First-principles data

Zr2VRu5B2 [P4/mbm] by DFT (r2SCAN) => minimum ruthenium–boron bond distance d_min 2.22 angstrom, minimum vanadium–ruthenium bond distance d_min 2.59 angstrom, minimum zirconium–boron bond distance d_min 2.65 angstrom
C₁₁H₁₀BrF₃N₂O₃S [P1̄] by r2SCAN+rVV10 => energy above the convex hull 330 meV atom⁻¹, cohesive energy Ec 4.71 eV per atom, ρ 1.88 g/cm³
La₂FePd₃As₄ [P4̄m2] by DFT (r2SCAN) => mean net atomic charge of La from Bader analysis 1.62 e, mean net atomic charge of Fe from Bader analysis 0.40 e, mean net atomic charge of Pd from Bader analysis -0.49 e, mean net atomic charge of As from Bader analysis -0.54 e
NiInTe₂ [I4̄2d] by r2SCAN+rVV10 => nickel electric field gradient (Vzz) -0.91 ×10²¹ V/m², ηQ(Ni) 0.00, magnitude of the Ni quadrupole coupling constant 3.56 MHz, max. NQR freq. (Ni) 1.78 MHz, indium electric field gradient (Vzz) 1.93 ×10²¹ V/m², ηQ(In) 0.00